Simulation summary

Crystal & Symmetry & System & observed & Method & Remark & me* [m0] \\
\hline
C18H4I4N4S4 & P-1 & at 4 gigapascals & - & r2SCAN+rVV10 & doubtful & 0.81 \\
ScTaO4 & P21 & - & - & LAK & doubtful & 2.89 \\
PbTiAs2O8 & C2/m & +1.5% biaxial strain in the (010) plane & - & MGGAC & doubtful & 1.48 \\
Ga2AlP3 & Cm & at 4 GPa & - & GGA-PBEsol & doubtful & 0.28 \\
CaPbTe2 & P4/mmm & constrained to the CaSnTe2 lattice & - & TASK & - & 0.16 \\
ordered Ba0.5Sr0.5Se0.75Te0.25 & I4/mmm & - & - & LDA & - & 0.35 \\
C2N2O6S2 & C2/c & at 6 GPa & - & LDA & - & 2.59 \\
NaBrF & I4/mmm & - & - & GGA-PBEsol & - & 0.66 \\
tetragonal CHN & - & - & - & HSE06+D3 & - & 0.99 \\
N-Nb2O5 & C2/m & - & Nb2O5 (α): electron mass = 4 m_e (oxygen-deficient, n-type, Seebeck effect) & r²SCAN & - & 0.69 \\
C8H18N4O6 & P21/c & at 0.5 gigapascals & - & rVV10 & doubtful & 4.30 \\
Sr2TaNO3 & Immm & - & - & GLLB-SC & doubtful & 0.35 \\
Ge4SeF6 & R3 & - & - & rev-vdW-DF2 & - & 0.90 \\
C2H4N2Se2 & P21/c & - & - & HSE06+D3 & - & 1.04 \\
cubic perovskite BaSnO3 & - & - & BaSnO3 (cubic perovskite, Pm-3m): electron mass = 0.36 m_e (film, 7.6e+20 carriers per cm³, degenerate n-type, raised by nonparabolicity) & GGA-PBEsol & - & 0.16 \\
ordered CdS0.5Se0.5 & P3m1 & applied [11-20]–[1-100] shear of +3.38% & - & GGA-PBEsol & - & 0.08 \\
C6H4F8N2O6 & P-1 & - & - & r2SCAN+D3(BJ) & doubtful & 7.77 \\
Y3ScO6 & R3 & +0.8% [0001] uniaxial strain & - & r²SCAN & doubtful & 0.76 \\
Hg3AsI3 & Pm & - & - & WC & doubtful: the gap is so narrow that the bands may be inverted & 0.05 \\
C18H10Cl2O2S2 & P-1 & -1.2% [100] uniaxial strain & - & LDA & doubtful & 6.50 \\
YIn3Ge4O14 & R-3m & - & - & LAK & - & 0.27 \\
ZrSnPt2S8 & C2/m & - & - & GGA-PBEsol & - & 0.36 \\
C4SeS5 & Pc & at 2 GPa & - & r2SCAN+D3(BJ) & - & 0.80 \\
GaSeS & Pmna & - & - & TASK & - & 1.01 \\